Calculated properties

compound & system & method & Mg Hirshfeld charge [e] & Hirshfeld charge on each phenyl ligand [e] & Hirshfeld spin density on Mg & Hirshfeld spin population on each phenyl ligand \\
\hline
gaseous MgPh2⁻ & doublet, anion of: diphenylmagnesium & ωB97X-D3(BJ) & 0.10 & -0.55 & 0.81 & 0.10 \\